otherwise H-covered Si(001)-2×1, band of the bend of GeH bonded to Ge and Si (the higher in wavenumber of 2 such; one mode per cell) at the reacting site after the step GeH3* → GeH* + H2(g) (at the two atoms of one dimer (Ge-GeH3 and Ge-H)), 2.4 nm² cell by PBEsol (remark: not checked against measurements; the product may have lower forms) -> out-of-plane IR intensity per cell 0.5 km/mol
gas-phase reaction CrO2Cl2 → CrOCl2 + O by PBE0-D3(BJ) (remark: not checked against measurements) -> BDE_298 344.1 kJ/mol, reaction entropy ΔS_r (298 K, 1 bar) 163 J/(mol K)
low-density amorphous InGaZnO₄ (5.24 g/cm³), O atom (bonded to 1 In, 1 Ga and 1 Zn; 3.01 Å from the defect) at interstitial H (charge -1; as H on metal; nearest metals Ga at 1.6 Å, In at 2.7 Å, Ga at 2.7 Å, Ga at 2.9 Å and Zn at 2.9 Å) by r2SCAN (remark: such values missed their lab check; a learned potential made the glass; usually not the lowest form at this charge) -> ¹⁷O NMR quadrupolar coupling parameter C_Q 5.02 MHz, electric-field-gradient (EFG) asymmetry η 0.67
the gas-phase dissociation SnH2(OMe2) → SnH2 + Me2O by ωB97M-V//ωB97X-D3(BJ) (remark: not checked against measurements) -> BDE(0 K) 0.64 eV
gas-phase dissociative electron attachment e⁻ + CH2(SiMe3)2 → (CH3)3SiCH2Si(CH2)(CH3)2 + H⁻, parent molecule: bis(trimethylsilyl)methane by PBE0-D3(BJ)//ωB97X-D3(BJ) (remark: not checked against measurements) -> thermochemical onset at 0 K 3.58 eV
complex of one oxygen vacancy and 2 hydrogen atoms near the m-HfO₂(001)/a-SiO₂ interface, d = 0.5 Å from interface 2 into m-HfO₂ by HSE06 (remark: one site in one model; this method missed its lab check) -> 29Si isotropic hyperfine interaction at the main spin-bearing atom, charge state +1 -1327.2 MHz
SnF₄ surface with (001) orientation, ligand transfer F* + SiHCl(CH3)2 → Cl* + SiHF(CH3)2, which hands Cl to a top Sn atom (originally bonded to 6 F), 1.65 nm² surface cell by r²SCAN+rVV10 (remark: this method missed its lab check on barriers; a higher saddle may lie on the way) -> activation barrier relative to the adsorbed state 0.71 eV, TS energy relative to separated reactants 0.27 eV, E_TS − E_products(ads) 1.50 eV
Ru (0001), bare, reaction CoCp(CO)2 → Co(C5H5)(CO)* + CO* (CoCp(CO)2 = dicarbonyl(cyclopentadienyl)cobalt) at a full inhibitor layer of bis(dimethylamino)dimethylsilane (bound by SiMe2(NMe2)2 → SiC6H17N2* + ½ H2; 1.9 per nm²), less one molecule per cell,, 1.57 nm² supercell by rev-vdW-DF2//r²SCAN+rVV10 (remark: not checked against measurements) -> energy change of reaction from isolated reactants to adsorbed products -3.43 eV